DFT results

We ran rev-vdW-DF2 on [Al(N(CH3)2)3Br] adsorbed on a γ-TiAl(110) slab terminated by Al atoms and found that its net Bader charge on the adsorbate is -1.15 e, its work function change on adsorption (one adsorbate per 1.83 nm²) is -0.25 eV and its highest harmonic wavenumber of the adsorbate is 3067 cm-1.
When gaseous InCl2(NHtBu) (name: (tert-butylamido)dichloroindium) is calculated with binary-encounter-Bethe (BEB) theory on Hartree-Fock orbitals with an ωB97M-V threshold (remark: not checked against measurements), the electron-impact ionization rate coefficient (Maxwellian electrons, kT = 2 eV) is 3.9e-16 m³/s, the electron-impact ionization rate coefficient (Maxwellian electrons, kT = 3 eV) is 3.5e-15 m³/s, the electron-impact ionization rate coefficient (Maxwellian electrons, kT = 5 eV) is 2.5e-14 m³/s and the electron-impact ionization rate coefficient (Maxwellian electrons, kT = 10 eV) is 1.4e-13 m³/s.
We ran GGA-PBEsol on Ti on B's site in cubic BAs (space group F-43m) (neutral, 1 unpaired electron, Ti relaxed off the site, like an interstitial beside a vacancy) (remark: its small supercell probably lowers the symmetry; rough, as its electronic state depends on the k-points) and found that its distance from Ti to As (the 4th nearest As among the neighbors of Ti and of its starting site) is 2.54 Å, its distance from Ti to As (the 5th nearest As among the neighbors of Ti and of its starting site) is 2.57 Å, its distance from Ti to As (the 6th nearest As among the neighbors of Ti and of its starting site) is 2.58 Å and its distance from Ti to As (the 7th nearest As among the neighbors of Ti and of its starting site) is 3.98 Å.
When EtCOOH adsorbed on amorphous Si3N4 with 4.3 NH2 and 4.3 NH per nm² (undissociated, 0.86 molecules/nm²) is calculated with r²SCAN+rVV10 (remark: one small patch, and a learned potential made the glass; the surface is metastable, as it has a lower form), the net Bader charge on the adsorbate is -0.11 e and the vacuum level shift on adsorption is 0.41 eV.
We ran r²SCAN+rVV10 on a surface Co atom (bonded to 9 Co, and to C of the adsorbate; 0.1 Å above the adsorbate-free surface's top heavy atom; one of 3 alike) beside intact adsorbed benzene on bare Co(0001) (coverage 1.19 per nm²) and found that its shortest bond length Co-Co is 2.44 Å, its longest bond length Co-Co is 2.56 Å and its bond length Co-C (to the adsorbate) is 2.01 Å.
When the reaction Cl* → Cl(g) (desorption of a radical) at a surface Si atom at a step's edge on otherwise hydrogen-covered (000-1) face of 4H-SiC with bilayer steps (adjacent Si-H group, surface supercell of 2.62 nm²) is calculated with r²SCAN+rVV10, the length of the Si-Cl bond before it breaks is 2.12 Å.
We ran r²SCAN-D4/SMD//B3LYP-D4 on the reaction Si(OH)F2-OH + H2O (Si–O cleavage, aq) (microsolvated by 3 additional waters, in pure water, associative channel) (remark: this method missed its lab check; the change with temperature is unreliable; a lower path may exist) and found that its log10 of the Eyring rate per bond in s⁻¹ (80 °C, in pure water) is 2.9 and its log10 of the Eyring rate per bond in s⁻¹ (160 °C, in pure water) is 3.2.
When wurtzite AlN alloyed with Cr at 4.17% of the cation sites (fully relaxed, single Al46Cr2N48 SQS, single domain) is calculated with r²SCAN (remark: not checked against measurements), the piezoelectric constant e33 is 1.58 C/m², the piezoelectric constant e31 is -0.58 C/m², the piezoelectric constant e15 is -0.25 C/m² and the piezoelectric constant e31,f of a clamped film is -1.08 C/m².
When HF adsorbed on Si0.5Ge0.5(100), with OH on each dimer's Si and H on its Ge, on alternate sides of the row (coverage 0.82 per nm², intact) is calculated with RPA@PBEsol//r²SCAN+rVV10 (remark: not checked against measurements; one random arrangement of the alloy), the adsorption energy (negative if bound) is -0.56 eV.
We ran ωB97X-D3(BJ) on gaseous NbF5(NH3) (name: amminepentafluoroniobium) and found that its Hirshfeld charge on the Nb atom is 1.03 e, its least positive Hirshfeld charge on one F atom is -0.27 e, its most positive Hirshfeld charge on one F atom is -0.23 e and its Hirshfeld charge on the ammine ligand is 0.27 e.
When self-trapped holes (a peroxide at charge +2) in amorphous InGaZnO4 (on atoms within a few Å of an O site at the top of the valence band, originally bonded to Zn at 1.87 Å, Zn at 1.90 Å, In at 2.06 Å, Fermi level at the conduction band minimum, against the perfect film) is calculated with DD-PBE0 (remark: a learned potential made the glass; not checked against measurements, and a related check on crystals missed; a single hole may be bound too weakly; one site in one model; a lower form of another sort isn't counted), the formation energy (charge +1) is 2.64 eV.
We ran scalar-relativistic Hartree-Fock on an isolated system of one neutral iron atom and one neutral barium atom (ΔE = E_pair − ΣE_atom, lowest electronic state identified) (remark: not checked against measurements) and found that its interaction energy (0.3 Å apart) is 8882.7 eV, its interaction energy (0.35 Å apart) is 5987.7 eV, its interaction energy (0.4 Å apart) is 4200.7 eV, its interaction energy (0.45 Å apart) is 2989.7 eV, its interaction energy (0.5 Å apart) is 2132.1 eV and its interaction energy (0.6 Å apart) is 1155.0 eV.
We ran r²SCAN on an O atom (bonded to 2 In and 2 Zn; 3.53 Å from the defect) at an O vacancy (charge 0; the missing O was bonded to 1 In and 3 Zn; nearest metals In at 1.5 Å, Zn at 1.7 Å, Zn at 2.4 Å, Zn at 2.4 Å and In at 3.4 Å) in amorphous indium zinc oxide with an atomic In:Zn ratio of 1:1 (remark: such values missed their lab check; a learned potential made the glass) and found that its quadrupole coupling C_Q of ¹⁷O is 2.43 MHz and its field-gradient asymmetry η is 0.29.
We ran LDA on wz-AlN:Mg,Si with 16.7% Mg and 16.7% Si as percentages of all cation sites ((0001) film, +2% biaxial strain, one Al32Mg8Si8N48 SQS) (remark: not checked against measurements) and found that its longitudinal sound speed along c at open circuit is 10.07 km/s.
When layered hexagonal (held flat) AlN with Lu on 33.3% of the cation sites (stress-free, one quasi-random Al32Lu16N48 cell) is calculated with r²SCAN (remark: not checked against measurements), the lattice constant a is 3.486 Å and the lattice constant c is 4.457 Å.
When the elementary step SiH2Br* + * → SiHBr* + H* on Mo(110) is calculated with rev-vdW-DF2 (remark: this method missed its lab check), the activation barrier from the adsorbed reactant is 0.11 eV.